Relaxed structures from a DFT study of an O vacancy near the interface of SiO2 on the polar faces of GaN

They can include metastable forms and reference structures, such as a clean host or a free molecule. Learned potentials proposed many of the starting structures, and made any amorphous part.

A reaction's end (Ga79H8N75O72Si33), relaxed in r2SCAN:
267
Lattice="11.4786 0 0 -0.4415 11.4701 0 0.483 -0.349 25.1699" pbc="T T T"
N 2.302 8.899 0.432
N 8.461 7.257 0.519
N 4.597 11.165 0.607
N 9.379 4.236 0.707
N 6.248 4.935 0.743
N 3.219 5.787 0.727
N 0.114 6.534 0.724
N 5.413 8.062 0.695
N 1.897 0.519 0.839
N 10.715 9.62 0.827
N 7.725 10.401 0.84
N 10.315 1.24 0.909
N 7.198 1.978 0.895
N 1.01 3.527 0.852
N 4.111 2.778 0.962
Ga 4.073 9.399 1.22
Ga 8.012 5.486 1.274
Ga 1.877 7.117 1.27
Ga 10.255 7.793 1.262
Ga 7.199 8.599 1.334
Ga 1.035 10.146 1.317
Ga 6.764 0.166 1.384
Ga 3.725 0.939 1.352
Ga 8.977 2.486 1.439
Ga 2.763 4.051 1.445
Ga 11.12 4.795 1.37
Ga 4.997 6.253 1.379
Ga 0.567 1.76 1.495
Ga 5.881 3.242 1.525
Ga 9.456 10.941 1.497
N 4.092 9.377 3.222
N 6.755 0.182 3.344
N 3.684 0.953 3.33
N 11.146 4.788 3.327
N 8.059 5.56 3.264
N 4.986 6.316 3.32
N 1.896 7.108 3.253
N 10.251 7.839 3.251
N 7.19 8.596 3.285
N 1.024 10.131 3.281
N 0.586 1.743 3.416
N 8.952 2.503 3.391
N 5.871 3.255 3.438
N 2.768 4.042 3.377
N 9.419 10.906 3.42
Ga 0.119 6.588 3.914
Ga 8.508 7.324 3.948
Ga 5.415 8.11 3.93
Ga 2.351 8.874 3.935
Ga 1.916 0.442 3.958
Ga 10.29 1.235 4.019
Ga 7.192 1.962 4.011
Ga 4.088 2.744 4.003
Ga 0.999 3.54 4.002
Ga 9.375 4.307 3.972
Ga 6.317 5.062 3.99
Ga 3.215 5.838 3.959
Ga 10.744 9.602 3.954
Ga 7.635 10.376 3.974
Ga 4.547 11.139 3.961
N 1.903 0.451 5.908
N 7.178 1.983 5.946
N 0.999 3.535 5.935
N 9.374 4.32 5.925
N 6.309 5.075 5.939
N 3.229 5.839 5.909
N 0.126 6.594 5.888
N 8.509 7.347 5.914
N 5.431 8.115 5.903
N 2.356 8.885 5.899
N 10.75 9.623 5.911
N 7.634 10.388 5.928
N 4.55 11.152 5.926
N 10.289 1.236 5.962
N 4.087 2.763 5.951
Ga 3.659 0.963 6.549
Ga 8.943 2.524 6.535
Ga 11.152 4.809 6.548
Ga 1.897 7.102 6.534
Ga 9.412 10.895 6.537
Ga 6.76 0.197 6.573
Ga 0.6 1.738 6.555
Ga 5.867 3.288 6.561
Ga 2.759 4.065 6.553
Ga 8.057 5.584 6.613
Ga 4.987 6.343 6.591
Ga 10.271 7.855 6.56
Ga 7.189 8.615 6.583
Ga 4.118 9.372 6.58
Ga 1.029 10.15 6.559
N 6.772 0.212 8.531
N 3.657 0.979 8.498
N 0.617 1.734 8.509
N 8.927 2.534 8.46
N 5.862 3.308 8.508
N 2.738 4.085 8.488
N 11.151 4.801 8.494
N 1.904 7.107 8.474
N 10.259 7.875 8.527
N 7.195 8.631 8.55
N 1.043 10.169 8.526
N 9.426 10.902 8.482
N 8.042 5.595 8.584
N 4.994 6.349 8.561
N 4.133 9.376 8.555
Ga 10.275 1.261 9.007
Ga 7.178 2.024 9.135
Ga 4.067 2.805 9.059
Ga 9.382 4.293 9.144
Ga 0.14 6.592 9.087
Ga 10.762 9.657 9.146
Ga 4.55 11.199 9.117
Ga 1.927 0.468 9.208
Ga 0.997 3.531 9.162
Ga 3.217 5.842 9.194
Ga 8.493 7.374 9.245
Ga 2.338 8.863 9.15
Ga 7.676 10.408 9.184
Ga 6.276 5.061 9.263
Ga 5.471 8.101 9.251
N 10.255 1.296 10.889
N 4.017 2.842 10.94
N 0.142 6.609 10.998
N 7.142 2.04 11.089
N 0.946 3.493 11.143
N 9.368 4.271 11.066
N 3.213 5.841 11.117
N 2.367 8.865 11.099
N 10.819 9.655 11.136
N 7.749 10.45 11.128
N 4.538 11.22 11.088
N 1.96 0.481 11.282
N 6.242 5.045 11.286
N 8.49 7.396 11.264
N 5.491 8.132 11.283
Ga 4.125 9.414 11.483
Ga 0.479 1.665 11.636
Ga 10.316 7.854 11.554
Ga 9.54 11.017 11.631
Ga 6.8 0.241 11.669
Ga 3.775 1.128 11.733
Ga 8.934 2.492 11.701
Ga 5.737 3.202 11.726
Ga 11.129 4.839 11.663
Ga 2.729 4.062 11.787
Ga 8.064 5.532 11.798
Ga 1.879 7.068 11.833
Ga 1.106 10.124 11.903
Ga 4.909 6.34 11.977
Ga 7.241 8.767 12.15
O 10.97 0.276 13.161
O 4.874 2.043 13.184
H 2.735 3.945 13.306
H 1.712 6.98 13.339
O 6.599 -0.111 13.41
O 8.959 1.933 13.441
O 11.047 5.346 13.396
O 8.363 5.239 13.545
H 10.807 8.503 13.521
O 1.393 9.686 13.649
H 10.315 7.962 13.736
O 4.778 6.362 13.811
Si 9.829 0.828 14.232
Si 7.021 10.289 14.24
Si 9.76 5.28 14.338
O 8.482 10.969 14.615
Si 4.941 2.348 14.803
O 6.079 3.522 14.908
Si 2.33 9.418 14.927
O 3.512 10.546 14.882
O 3.098 7.995 14.989
Si 3.89 6.59 15.147
O 3.475 2.824 15.304
O 9.889 4.011 15.308
O 2.78 5.39 15.314
O 9.733 6.622 15.296
O 10.566 1.476 15.518
O 6.066 10.089 15.562
O 5.398 1.085 15.697
O 0.911 3.385 15.733
Si 2.441 3.92 15.914
Si 4.715 10.961 15.898
O 7.429 5.665 16.046
Si 10.851 2.984 16.073
Si 6.799 4.156 16.221
O 1.479 9.55 16.281
Si 8.597 6.753 16.437
O 4.773 6.668 16.55
O 8.224 8.34 16.594
O 7.851 3.094 16.827
O 10.447 9.795 16.843
O 5.615 4.325 17.32
O 4.224 10.679 17.416
O 2.636 4.004 17.492
Si 0.448 9.546 17.496
Si 8.97 9.511 17.462
O 10.352 3.043 17.633
O 8.01 10.807 17.666
Si 5.265 5.816 17.868
O 9.145 6.319 17.896
Si 8.793 3.012 18.152
O 0.508 8.13 18.307
O 0.86 10.764 18.498
O 6.612 6.299 18.692
O 8.506 1.639 18.933
Si 2.717 4.771 18.891
O 4.053 5.7 18.928
Si 7.921 0.142 19.001
O 9.33 9.057 18.982
Si 4.349 11.202 18.951
O 6.332 0.151 19.13
O 1.428 5.724 19.11
Si 8.143 5.836 19.085
O 3.912 1.083 19.179
O 8.363 4.226 19.153
Si 0.976 7.209 19.564
O 2.8 3.561 19.937
Si 1.117 -0.231 20.046
O 3.902 9.995 19.958
Si 3.093 2.01 20.248
O 2.273 7.901 20.236
O 1.634 1.274 20.34
Si 9.383 9.984 20.323
O 8.035 10.864 20.333
O 10.591 11.057 20.397
O 8.6 6.514 20.474
O 11.233 7.016 20.634
Si 2.794 9.276 20.913
O 1.523 10.271 21.017
Si 9.78 7.27 21.293
O 9.517 8.86 21.454
O 4.003 2.145 21.576
O 5.335 0.027 22.341
O 3.223 8.899 22.439
Si 4.847 1.489 22.77
O 9.668 6.73 22.842
O 5.735 8.988 23.411
O 6.07 2.261 23.516
O 4.903 4.473 23.529
O 1.091 7.702 23.529
O 9.776 2.258 23.628
O 8.363 4.435 23.634
O 11.077 4.607 23.551
O 2.324 5.098 23.565
O 1.122 1.229 23.728
O 6.985 6.595 23.663
O 7.797 -0.216 23.799
O 4.295 6.931 23.803
Si 2.284 8.736 23.772
O 8.346 8.669 23.813
O 1.691 10.257 23.849
Ga 5.611 10.727 23.789
O 9.924 10.686 23.816
O 3.698 1.117 23.925
Ga 0.752 5.942 23.933
Si 8.539 7.083 23.947
Ga 6.603 4.024 23.957
Ga 10.86 0.928 24.105
Si 9.794 3.799 24.051
Si 3.776 5.415 24.1
Si 5.745 7.59 24.094
Si 2.328 0.335 24.248
Si 8.458 10.202 24.237
H 7.657 1.597 25.038
H 1.503 3.133 24.997
H 11.138 9.386 24.98
H 4.655 2.454 25.115

A reaction's end (Ga79H8N75O72Si33), relaxed in r2SCAN:
267
Lattice="11.4786 0 0 -0.4415 11.4701 0 0.483 -0.349 25.1699" pbc="T T T"
N 2.276 8.871 0.438
N 8.44 7.224 0.505
N 4.58 11.133 0.585
N 9.364 4.202 0.692
N 6.233 4.904 0.737
N 3.207 5.756 0.703
N 0.099 6.497 0.709
N 5.394 8.039 0.672
N 0.996 3.489 0.844
N 10.689 9.582 0.824
N 7.706 10.377 0.829
N 1.864 0.476 0.862
N 10.301 1.209 0.899
N 7.182 1.946 0.883
N 4.094 2.747 0.961
Ga 10.236 7.755 1.243
Ga 4.055 9.372 1.205
Ga 3.704 0.903 1.329
Ga 7.999 5.453 1.259
Ga 1.862 7.08 1.253
Ga 7.181 8.572 1.314
Ga 1.005 10.108 1.329
Ga 6.74 0.134 1.367
Ga 8.961 2.45 1.425
Ga 2.749 4.021 1.428
Ga 11.105 4.757 1.354
Ga 4.982 6.228 1.356
Ga 0.546 1.727 1.5
Ga 5.867 3.206 1.513
Ga 9.436 10.91 1.485
N 8.05 5.516 3.248
N 1.887 7.069 3.234
N 10.24 7.8 3.233
N 4.079 9.341 3.207
N 6.741 0.144 3.33
N 3.67 0.912 3.318
N 11.136 4.744 3.313
N 4.976 6.278 3.297
N 7.178 8.559 3.267
N 1.008 10.091 3.286
N 0.572 1.701 3.419
N 8.941 2.456 3.377
N 5.863 3.209 3.426
N 2.758 4 3.363
N 9.405 10.869 3.408
Ga 3.205 5.797 3.933
Ga 0.11 6.548 3.886
Ga 8.498 7.283 3.922
Ga 5.401 8.072 3.906
Ga 2.339 8.834 3.92
Ga 10.727 9.563 3.94
Ga 4.535 11.102 3.946
Ga 1.906 0.402 3.955
Ga 10.277 1.192 4.016
Ga 7.183 1.919 4.003
Ga 4.08 2.699 3.987
Ga 0.992 3.497 3.991
Ga 9.365 4.256 3.952
Ga 6.303 5.016 3.963
Ga 7.622 10.339 3.956
N 1.898 0.408 5.912
N 7.178 1.931 5.943
N 4.089 2.712 5.938
N 0.999 3.484 5.925
N 9.37 4.255 5.904
N 6.297 5.016 5.909
N 3.223 5.792 5.879
N 0.125 6.552 5.856
N 8.506 7.298 5.886
N 5.417 8.069 5.877
N 2.346 8.844 5.883
N 10.739 9.585 5.896
N 7.628 10.346 5.911
N 4.546 11.11 5.912
N 10.284 1.184 5.962
Ga 3.66 0.916 6.542
Ga 8.941 2.463 6.546
Ga 2.766 4.018 6.527
Ga 11.146 4.767 6.501
Ga 1.898 7.058 6.504
Ga 10.274 7.814 6.524
Ga 7.18 8.568 6.543
Ga 1.017 10.103 6.549
Ga 9.4 10.846 6.534
Ga 6.753 0.147 6.569
Ga 0.589 1.69 6.555
Ga 5.868 3.232 6.556
Ga 8.047 5.523 6.559
Ga 4.982 6.289 6.553
Ga 4.108 9.332 6.558
N 11.15 4.764 8.438
N 1.918 7.062 8.442
N 6.77 0.149 8.53
N 3.666 0.926 8.497
N 0.609 1.687 8.525
N 8.937 2.454 8.483
N 5.875 3.234 8.512
N 2.758 4.036 8.461
N 8.034 5.514 8.51
N 4.997 6.279 8.513
N 10.278 7.834 8.486
N 7.187 8.569 8.499
N 4.121 9.337 8.53
N 1.028 10.119 8.525
N 9.411 10.844 8.485
Ga 0.157 6.543 9.036
Ga 10.272 1.175 9.052
Ga 4.074 2.752 9.061
Ga 1.005 3.521 9.091
Ga 9.389 4.246 9.093
Ga 8.502 7.29 9.122
Ga 2.336 8.816 9.137
Ga 4.556 11.145 9.132
Ga 1.94 0.411 9.183
Ga 7.181 1.944 9.166
Ga 6.28 5.001 9.235
Ga 3.227 5.798 9.167
Ga 5.449 8.038 9.179
Ga 10.746 9.617 9.157
Ga 7.662 10.333 9.18
N 4.03 2.79 10.947
N 0.176 6.559 10.945
N 10.294 1.171 10.971
N 9.39 4.23 10.998
N 7.168 1.925 11.144
N 0.967 3.519 11.061
N 3.225 5.81 11.086
N 8.528 7.271 11.074
N 2.359 8.831 11.085
N 7.71 10.32 11.118
N 4.54 11.166 11.118
N 5.451 8.049 11.165
N 10.789 9.603 11.179
N 1.962 0.444 11.279
N 6.253 4.979 11.258
Ga 0.551 1.718 11.425
Ga 10.313 7.776 11.417
Ga 4.126 9.351 11.478
Ga 11.121 4.816 11.646
Ga 8.977 2.469 11.653
Ga 5.765 3.136 11.737
Ga 8.082 5.469 11.745
Ga 6.801 0.108 11.763
Ga 3.783 1.083 11.755
Ga 2.745 4.047 11.758
Ga 1.887 7.03 11.819
Ga 9.452 10.907 11.781
Ga 7.235 8.554 11.889
Ga 1.09 10.069 11.897
Ga 4.92 6.288 11.953
O 4.892 2.035 13.219
H 2.663 3.97 13.273
H 1.729 6.986 13.327
O 9.277 2.362 13.409
O 11.038 5.404 13.352
H 7.286 8.271 13.391
O 6.172 10.997 13.449
O 10.241 -0.124 13.514
O 8.372 5.312 13.5
O 1.385 9.758 13.649
O 4.769 6.357 13.783
Si 9.756 5.394 14.314
Si 9.643 1.125 14.377
Si 4.878 2.511 14.807
H 7.932 9.67 14.758
Si 6.997 10.78 14.825
O 6.089 3.609 14.866
O 3.257 8.189 14.86
Si 2.32 9.514 14.928
O 3.352 10.777 14.99
Si 3.936 6.734 15.122
O 8.302 0.647 15.158
O 3.425 3.091 15.199
O 9.712 6.766 15.228
O 9.883 4.211 15.394
O 2.747 5.631 15.382
O 10.73 1.685 15.452
O 5.19 1.321 15.835
O 0.904 3.664 15.822
Si 2.44 4.143 15.946
O 5.86 10.448 15.938
O 7.441 5.737 16.005
Si 10.868 3.166 16.106
Si 4.454 11.219 16.094
Si 6.804 4.241 16.19
O 1.485 9.46 16.296
Si 8.629 6.79 16.426
O 4.82 6.812 16.526
O 8.218 8.336 16.733
O 7.831 3.18 16.829
O 10.47 9.783 16.864
O 5.598 4.437 17.262
O 2.731 4.1 17.515
Si 0.467 9.544 17.52
Si 9.019 9.5 17.53
O 3.88 10.908 17.565
O 10.327 3.106 17.655
O 8.093 10.814 17.704
Si 5.3 5.93 17.832
O 9.199 6.271 17.858
Si 8.766 3.061 18.155
O 0.523 8.146 18.353
O 0.866 10.779 18.517
O 6.66 6.371 18.652
O 8.462 1.676 18.915
Si 2.793 4.862 18.919
O 4.105 5.825 18.92
Si 7.943 0.155 18.997
Si 4.772 -0.196 19.078
O 6.352 0.078 19.059
Si 8.175 5.87 19.061
O 9.407 9.084 19.051
O 8.337 4.256 19.183
O 1.484 5.777 19.164
O 4.041 1.2 19.436
Si 0.993 7.248 19.616
Si 1.134 -0.157 20.048
O 2.889 3.665 19.984
O 3.944 10.023 20.048
O 1.619 1.374 20.286
O 2.256 7.978 20.311
Si 3.079 2.115 20.362
O 8.62 6.577 20.441
Si 9.415 10.033 20.374
O 8.063 10.911 20.351
O 10.62 11.111 20.448
O 11.246 7.035 20.673
Si 2.797 9.347 20.975
O 1.574 10.405 21.053
Si 9.784 7.306 21.299
O 9.542 8.899 21.503
O 3.83 2.231 21.788
O 5.345 0.081 22.297
O 3.208 8.97 22.508
Si 4.794 1.487 22.829
O 9.648 6.72 22.832
O 5.726 8.972 23.376
O 4.914 4.499 23.485
O 11.059 4.575 23.533
O 2.315 5.057 23.547
O 1.089 7.653 23.513
O 9.761 2.228 23.613
O 6.007 2.251 23.599
O 8.348 4.409 23.622
O 6.962 6.574 23.647
O 1.121 1.212 23.733
Ga 5.586 10.713 23.74
O 7.774 -0.238 23.785
O 4.261 6.931 23.791
O 8.318 8.646 23.815
Si 2.243 8.715 23.802
O 9.902 10.666 23.812
Ga 0.742 5.899 23.914
Si 8.516 7.06 23.934
O 1.565 10.201 23.895
O 3.709 0.965 23.989
Si 9.777 3.769 24.036
Ga 6.588 4.02 23.959
Ga 10.852 0.904 24.093
Si 3.765 5.401 24.073
Si 5.722 7.576 24.069
Si 8.435 10.182 24.227
Si 2.285 0.273 24.273
H 7.638 1.567 25.027
H 1.486 3.083 24.99
H 11.125 9.358 24.977
H 4.672 2.429 25.117

A reaction's end (Ga79H8N75O72Si33), relaxed in r2SCAN:
267
Lattice="11.4786 0 0 -0.4415 11.4701 0 0.483 -0.349 25.1699" pbc="T T T"
N 2.303 8.875 0.429
N 8.458 7.231 0.522
N 4.594 11.142 0.607
N 9.377 4.212 0.702
N 6.247 4.91 0.742
N 3.218 5.763 0.721
N 0.113 6.512 0.717
N 5.411 8.038 0.692
N 1.891 0.494 0.834
N 1.006 3.501 0.847
N 10.711 9.595 0.823
N 7.722 10.381 0.844
N 10.312 1.216 0.905
N 7.194 1.955 0.896
N 4.108 2.752 0.961
Ga 4.071 9.375 1.219
Ga 8.01 5.46 1.273
Ga 1.876 7.093 1.266
Ga 10.252 7.768 1.26
Ga 7.196 8.577 1.334
Ga 1.031 10.121 1.311
Ga 6.759 0.143 1.388
Ga 3.718 0.914 1.351
Ga 8.975 2.461 1.437
Ga 2.759 4.026 1.439
Ga 11.118 4.771 1.364
Ga 4.995 6.229 1.375
Ga 0.564 1.734 1.494
Ga 5.877 3.217 1.524
Ga 9.454 10.918 1.497
N 1.892 7.083 3.25
N 10.246 7.812 3.247
N 4.087 9.352 3.219
N 6.749 0.156 3.346
N 3.675 0.926 3.329
N 11.141 4.761 3.321
N 8.054 5.532 3.26
N 4.982 6.291 3.315
N 7.185 8.572 3.284
N 1.018 10.106 3.275
N 0.58 1.714 3.415
N 8.948 2.475 3.389
N 5.864 3.229 3.438
N 2.761 4.014 3.37
N 9.415 10.88 3.419
Ga 0.114 6.56 3.909
Ga 8.502 7.298 3.943
Ga 5.409 8.085 3.926
Ga 2.344 8.852 3.931
Ga 10.74 9.576 3.95
Ga 1.908 0.413 3.962
Ga 10.286 1.207 4.023
Ga 7.187 1.937 4.01
Ga 4.079 2.716 4.001
Ga 0.993 3.511 3.997
Ga 9.369 4.279 3.967
Ga 6.311 5.035 3.986
Ga 3.211 5.809 3.951
Ga 7.632 10.351 3.975
Ga 4.54 11.114 3.96
N 1.89 0.42 5.915
N 7.17 1.957 5.945
N 4.072 2.733 5.949
N 0.99 3.503 5.928
N 9.364 4.291 5.919
N 6.301 5.047 5.934
N 3.225 5.805 5.898
N 0.119 6.564 5.882
N 8.5 7.319 5.906
N 5.422 8.09 5.898
N 2.347 8.866 5.894
N 10.744 9.594 5.904
N 7.631 10.361 5.93
N 4.54 11.127 5.924
N 10.282 1.205 5.969
Ga 8.936 2.496 6.535
Ga 11.142 4.773 6.537
Ga 1.898 7.078 6.509
Ga 10.261 7.83 6.55
Ga 9.412 10.86 6.545
Ga 6.751 0.169 6.567
Ga 3.647 0.933 6.552
Ga 0.593 1.712 6.564
Ga 5.853 3.26 6.553
Ga 2.745 4.035 6.554
Ga 8.05 5.557 6.607
Ga 4.98 6.316 6.582
Ga 7.182 8.586 6.579
Ga 4.11 9.347 6.577
Ga 1.013 10.12 6.574
N 1.917 7.086 8.438
N 6.759 0.185 8.522
N 3.638 0.945 8.502
N 0.607 1.71 8.52
N 8.919 2.505 8.461
N 5.838 3.279 8.498
N 2.713 4.053 8.493
N 11.136 4.76 8.482
N 4.985 6.324 8.549
N 10.248 7.84 8.509
N 7.19 8.602 8.544
N 1.016 10.133 8.55
N 9.433 10.856 8.493
N 8.03 5.568 8.577
N 4.126 9.351 8.553
Ga 10.266 1.222 9.007
Ga 0.148 6.564 9.015
Ga 7.161 2.001 9.116
Ga 4.046 2.773 9.058
Ga 9.366 4.27 9.14
Ga 2.331 8.835 9.145
Ga 4.538 11.172 9.115
Ga 1.906 0.436 9.228
Ga 0.973 3.502 9.186
Ga 6.26 5.032 9.246
Ga 3.207 5.814 9.176
Ga 8.492 7.347 9.249
Ga 5.466 8.075 9.244
Ga 10.747 9.589 9.202
Ga 7.67 10.383 9.168
N 10.238 1.248 10.883
N 3.983 2.808 10.941
N 0.206 6.569 10.886
N 7.121 2.028 11.062
N 9.345 4.262 11.079
N 3.212 5.807 11.096
N 2.365 8.839 11.092
N 7.741 10.441 11.103
N 4.527 11.196 11.092
N 0.899 3.475 11.206
N 10.791 9.541 11.244
N 1.933 0.445 11.288
N 6.212 5.009 11.259
N 8.48 7.362 11.252
N 5.492 8.11 11.28
Ga 4.12 9.387 11.479
Ga 6.792 0.229 11.639
Ga 11.101 4.879 11.62
Ga 9.54 10.967 11.638
Ga 3.748 1.094 11.731
Ga 0.441 1.62 11.705
Ga 8.917 2.466 11.659
Ga 5.712 3.174 11.717
Ga 10.335 7.655 11.663
Ga 2.713 4.042 11.794
Ga 8.01 5.517 11.789
Ga 1.887 7.041 11.793
Ga 4.899 6.314 11.949
Ga 1.093 10.074 11.928
Ga 7.26 8.773 12.126
O 10.652 6.006 13.102
O 11.023 0.387 13.156
O 4.867 2.06 13.191
H 2.724 3.95 13.317
H 1.686 6.947 13.3
O 6.644 -0.026 13.4
O 8.945 1.985 13.415
O 8.173 5.333 13.582
O 1.462 9.715 13.666
O 4.721 6.29 13.775
Si 9.838 0.908 14.204
Si 7.067 10.348 14.189
Si 9.609 5.539 14.267
H 6.679 7.21 14.618
O 8.543 11.012 14.558
Si 4.962 2.369 14.806
O 6.079 3.561 14.918
O 3.564 10.555 14.935
O 10.101 4.19 14.993
H 6.636 7.853 14.979
O 3.139 8.006 14.98
Si 2.375 9.434 14.951
Si 3.893 6.582 15.132
O 3.511 2.847 15.339
O 2.764 5.413 15.33
O 9.634 6.773 15.324
O 10.518 1.608 15.491
O 6.141 10.14 15.534
O 5.44 1.115 15.702
O 0.958 3.4 15.669
Si 10.865 3.134 15.945
Si 2.465 3.939 15.925
Si 4.788 10.988 15.913
O 7.472 5.65 16.146
Si 6.802 4.16 16.241
O 1.516 9.557 16.304
O 4.8 6.64 16.524
Si 8.559 6.831 16.516
O 8.173 8.404 16.719
O 7.888 3.093 16.77
O 10.463 9.801 16.842
O 5.638 4.318 17.363
O 4.355 10.702 17.447
O 10.354 3.284 17.493
O 2.6 4.033 17.509
Si 0.462 9.547 17.501
Si 8.998 9.568 17.51
O 8.057 10.878 17.692
Si 5.281 5.826 17.869
O 9.168 6.398 17.948
Si 8.838 3.091 18.094
O 0.516 8.121 18.294
O 0.856 10.757 18.522
O 6.614 6.336 18.702
O 8.646 1.711 18.893
Si 2.73 4.801 18.906
O 4.056 5.743 18.913
Si 4.886 -0.233 18.981
Si 8.002 0.236 19.02
O 9.394 9.141 19.026
O 8.357 4.268 19.112
Si 8.147 5.88 19.105
O 6.41 0.265 19.172
O 3.956 1.086 19.194
O 1.447 5.748 19.177
Si 0.988 7.246 19.581
O 2.879 3.591 19.943
O 4.012 10.005 19.971
Si 1.17 -0.191 20.059
Si 3.13 2.031 20.243
O 2.277 7.981 20.222
O 1.649 1.337 20.286
Si 9.431 10.044 20.38
O 8.114 10.971 20.36
O 8.6 6.535 20.504
O 10.67 11.072 20.5
O 11.236 7.074 20.647
Si 2.866 9.322 20.915
O 1.654 10.386 21.028
Si 9.782 7.303 21.313
O 9.497 8.889 21.489
O 4.011 2.139 21.59
O 5.343 0.011 22.343
O 3.25 8.899 22.443
Si 4.851 1.47 22.779
O 9.682 6.736 22.854
O 5.739 8.966 23.409
O 6.07 2.24 23.531
O 4.909 4.457 23.52
O 11.076 4.588 23.545
O 1.114 7.672 23.509
O 9.777 2.238 23.621
O 8.366 4.42 23.629
O 2.326 5.068 23.56
O 1.12 1.201 23.719
O 6.985 6.572 23.661
O 7.795 -0.236 23.801
O 4.293 6.912 23.799
O 8.334 8.646 23.83
Si 2.297 8.714 23.765
O 1.684 10.227 23.848
Ga 5.609 10.704 23.793
O 9.919 10.663 23.817
O 3.697 1.087 23.925
Ga 0.757 5.919 23.927
Si 9.794 3.779 24.047
Ga 6.606 4.007 23.958
Si 8.538 7.061 23.953
Ga 10.858 0.905 24.1
Si 3.777 5.392 24.095
Si 5.745 7.568 24.091
Si 2.325 0.307 24.243
Si 8.453 10.182 24.243
H 7.651 1.572 25.039
H 1.498 3.105 24.993
H 11.133 9.363 24.976
H 4.656 2.427 25.114
